C14 Laves phase HfMn2
functional: revPBE+D3
spin contribution to the Hf magnetic moment: 0.10 μ_B
spin contribution to the Mn magnetic moment: 1.03 μ_B

intermetallic Mn3Sn (P63/mmc)
functional: vdW-DF2
v_L: 4.18 km/s
transverse sound velocity: 2.24 km/s
Debye characteristic temperature: 296 K

OsAl2 (I4/mmm)
functional: OFR2
E_f: -0.56 eV atom⁻¹

fcc cesium
functional: r2SCAN+D3
lattice parameter along the a axis: 7.854 Å